We ran DFT (PBEsol) on AlGaHf4N2 (P-6m2, hexagonal) and found that its lowest optical phonon at the zone centre (negative if imaginary) is 58.18 cm⁻¹, its resistivity from phonons at 300 K (in the basal plane) is 19.36 μΩ cm, its resistivity from phonons at 300 K (along c) is 32.19 μΩ cm, its electron-phonon coupling constant λ is 0.335 and its electrons' mean free path at 300 K is 8.088 nm.

We ran r2SCAN meta-GGA on Zn3Mg2Se5 (R3m, rhombohedral) and found that its computed band gap is 2.13 eV.

We ran DFT (PBEsol) on InAlB2Sb3P (Pmm2) and found that its density of states within about 0.4 eV of the Fermi level is 0.232 states/eV per atom, its shear modulus (Hill average) is 33.56 GPa, its Young's modulus (Hill average) is 86.74 GPa, its highest zone-centre vibration of the computed cell is 598.3 cm⁻¹, its energy of mixing from InAlB2P4 and InAlB2Sb4 in the Pmm2 structure is 20.73 meV/atom and its Poisson's ratio (Hill average) is 0.292.

When PdRuAl2 (Fm-3m, cubic) is calculated with optB88-vdW (remark: doubtful), the mean Fermi velocity is 5.180 10⁵ m/s.